First-principles data

According to PET-OMAD-S (machine-learned potential), ordered Cd0.8Zn0.2S0.2Te0.8 (R3m, no. 160) has a volume of 31.0 Å³ per atom.